First-principles data

* YSc₄S₄ [C2/m, No. 12]: DFT-r2SCAN volume per atom 19.8 A^3/atom
* Y₇Ni₂Zn [P4/mbm, No. 127]: DFT-r2SCAN volume per atom 25.7 A^3/atom
* Ag₅Al₂ [P1̄, No. 2]: DFT-r2SCAN CIELAB lightness 85, redness (a*) 1, CIELAB b* 2, C* (CIELAB color) 2
* Pt₅SnGe [P4/mmm, No. 123]: DFT-r2SCAN DOS at the Fermi level (SOC included) 0.13 per eV per atom